Computed values

According to HSE06, Y4O [Pm-3m] (remark: doubtful) has a density of states N(E) averaged over approximately EF ± 0.2 eV of 1.085 states/eV per atom.